First-principles data

According to LDA, Nb4CoAg2 [Cmmm] (remark: doubtful: it includes the strain energy of another functional's geometry) has an energy of mixing from Nb4Co3 and Nb4Ag3 in the P6/mmm structure of 65.32 meV/atom.